{"formula": "SnCdS2", "sg": "No. 123", "case": "on the lattice of SnGeS2", "xc": "WC", "remark": "doubtful", "mean Fermi velocity [10⁵ m/s]": 6.614}
{"formula": "Nb4AlC3", "sg": "P63/mmc", "case": "+2.4% shear strain between [1-100] and [11-20]", "xc": "LDA", "calculated band gap [eV]": 0.00, "lab value": "unstrained Nb4AlC3 (Ti4AlN3 type, P63/mmc): band gap 0 eV (metallic, no gap)"}